Simulation summary

Zn(C2H5)F* fragmentation step giving ZnF* + C2H5* on an Mo(110) slab | r2SCAN+rVV10//rev-vdW-DF2 (remark: the same calculation in rev-vdW-DF2 missed its lab check) | activation barrier from the adsorbed reactant 0.10 eV | energy of the transition state relative to the gas-phase reactant -2.10 eV
splitting of surface-bound BOC(CH3)(CHC(CH3)(O)) into surface-bound acac and one B adatom on the (0001) face of Ru, acac: acetylacetonate | rev-vdW-DF2 (remark: this method missed its lab check) | activation barrier from the adsorbed reactant 1.25 eV